Simulation summary

In2 O2 Sn1 Ti5 in I4/mmm by DFT-HSE06 (remark: doubtful: the cell and its end members may not have kept one structure) => energy of mixing ΔE_mix (reference states: Ti3InO and Sn3InO, both in space group Pm-3m) 30.45 meV per atom
In2 O2 Sn5 Ti1 in I4/mmm by DFT (LDA) (remark: doubtful: it includes the strain energy of another functional's geometry) => energy of mixing ΔE_mix (reference states: Ti3InO and Sn3InO, both in space group Pm-3m) 22.22 meV per atom